First-principles data

HSE06+D3 gives Cd2TeS in R3m a theoretical smallest direct band-gap energy Eg,dir of 0.92 eV, a density ρ of 5.55 g/cc and an E_hull (compound itself excluded from the hull) of 52 meV/atom. r2SCAN, from the optical spectrum gives Sc3Sb2Se in Immm a plasma frequency of the conduction electrons of 3.70 eV. Boltzmann equation in r2SCAN predicts that magnesium chromate in Cmcm has a relative coherence contribution to the lattice thermal conductivity at room temperature (BTE, r2SCAN) of 3.34 %, a highest-to-lowest directional ratio of lattice thermal conductivity κl at room temperature obtained by solving the BTE with r2SCAN force constants of 1.81, a lowest directional κL at room temperature (r2SCAN) of 7.30 W/(m K), a mean ratio of phonon line width to phonon frequency at room temperature (DFT-BTE, r2SCAN) of 1.51 % and a lattice thermal conductivity (κxx + κyy + κzz)/3 at room temperature (r2SCAN, BTE) of 9.65 W/(m K). r²SCAN predicts that the (121) surface of MgCdSn2P4 in I-4 has a surface energy γ of 0.8 J m-2. HSE06 gives magnesium manganese silicate olivine a theoretical smallest direct band-gap energy Eg,dir of 4.59 eV. r2SCAN+U predicts that CdNi2TeO6 in R3 has a frequency of the lowest-lying optic mode at the zone centre of 116 cm^-1. r²SCAN gives Bi2Mg4O9 in P-3c1 a density ρ of 6.35 g/cc, an E_hull (compound itself excluded from the hull) of -8 meV/atom and a crystal binding energy relative to isolated atoms of 4.50 eV atom⁻¹. the study of a defect in DD-RSH-CAM (with r2SCAN+rVV10's lattice and size correction) predicts that V(P) in ZnSiAsP in I2_12_12_1 has a DD-RSH-CAM donor transition level below the conduction band minimum of 1.05 eV, an acceptor charge transition level (CTL) of the defect above EV in DD-RSH-CAM of 0.93 eV and a DD-RSH-CAM depth of the defect's deepest level from the nearer band edge of 0.93 eV. r2SCAN+U predicts that BaCu(SeO3)2 in C2/c has a G-modulus of 17 GPa and a Young modulus of 46 GPa. r2SCAN+rVV10 gives LaVGe3 in P6_3/mmc a K0 of 94 GPa. r²SCAN predicts that ZnSnAsP in I2_12_12_1 has a mean atomic volume of 24 A^3/atom. r²SCAN gives RbAgHfTe3(10-1) surface in P2_1/m an ionisation energy of 2.6 eV. HSE06 gives Y2GeP in Cmcm a theoretical band gap of 0.0 eV. r²SCAN predicts that YMgZn2(111) surface in Fm-3m has a surface energy γ of 1.3 J m-2. Boltzmann equation in r2SCAN+rVV10 predicts that Zn2SiTe4 in I-42m has a relative coherence contribution to the lattice thermal conductivity at room temperature (BTE, r2SCAN) of 1.00 %, a highest-to-lowest directional ratio of lattice thermal conductivity κl at room temperature obtained by solving the BTE with r2SCAN force constants of 1.45, a worst-direction phonon thermal conductivity kph at room temperature (Boltzmann transport, r2SCAN) of 4.73 W/(m K), a mean ratio of phonon line width to phonon frequency at room temperature (DFT-BTE, r2SCAN) of 1.00 % and a direction-averaged lattice thermal conductivity κL at room temperature from dispersion-corrected r2SCAN of 5.43 W/(m K). r²SCAN gives Sc5HfN4 in C2/m a K0 of 154 GPa. r²SCAN gives Ti3CSe in Cmcm a r2SCAN resistivity of a square wire of width 8 nm at room temperature, including any spin-orbit correction of 69.7 μΩ cm, an electron Drude lifetime τD at room temperature from r2SCAN, with spin–orbit correction if any of 12.9 fs, a phonon-limited resistivity at 77 K from the Ziman formula (r2SCAN, including any spin-orbit correction) of 6.28 μΩ cm, an ωp (r2SCAN + SOC correction, if any) of 2.47 eV, a phonon-limited TCR at room temperature (r2SCAN, including any SOC correction) of 0.409 % per K and a resistivity along the most resistive direction divided by that along the least resistive (r²SCAN, any spin-orbit correction included) of 1.86. Boltzmann equation in r2SCAN+U predicts that BeRh2O4 in Pnma has a κC/(κP + κC) at room temperature (r2SCAN+U phonon BTE) of 0.36 %, a lattice thermal conductivity anisotropy κ_max/κ_min at room temperature (r2SCAN+U, BTE) of 1.20, a lowest directional κL at room temperature (r²SCAN+U) of 62.3 W/(m K), a mean fractional linewidth ⟨Γ/ω⟩ at room temperature from the r2SCAN+U phonon Boltzmann equation of 0.34 % and an average lattice thermal conductivity at room temperature from the Boltzmann transport equation with r2SCAN+U of 67.43 W/(m K). r²SCAN predicts that Hf5ZrN5 in C2/m has a plasma energy ħω_p (r2SCAN) of 4.11 eV, a r2SCAN square-wire resistivity ρ (w = 8 nm, T = 300 K) of 56.8 μΩ cm, a r2SCAN electron-phonon resistivity at 77 K in the Ziman approximation of 4.35 μΩ cm, an electron momentum relaxation time at room temperature (Drude model) of 7.74 fs, a temperature coefficient of resistivity (TCR) due to electron-phonon scattering at room temperature, calculated with r2SCAN of 0.423 % per K and a ρ_max/ρ_min over crystal directions in r2SCAN of 1.44. r²SCAN gives La2O2(O2) in C2/m a mean atomic volume of 16 A^3/atom. r²SCAN predicts that Sn2SeS in P21/m has a net magnetic moment μ of 0.0 μB per atom. r²SCAN predicts that Pd2Ag2Al in I4/mmm has a density ρ of 9.76 g/cc, an E_hull (compound itself excluded from the hull) of -1 meV/atom, a crystal binding energy relative to isolated atoms of 4.00 eV atom⁻¹ and a density of states at the Fermi level of 0.23 per eV per atom. r²SCAN gives Hg2CdS3(33-1) surface in Cc a surface energy γ of 0.3 J m-2. r2SCAN+rVV10 gives ZrCu2Zn3 in P6/mmm a width of the hyperbolic energy window of 0.00 eV, a chroma in the L*a*b* color space of 10, a CIE 1976 lightness (L*) of 77, a CIELAB a* of 5, a b* component in CIE L*a*b* color space of 9 and a lowest principal plasma energy of 4.06 eV.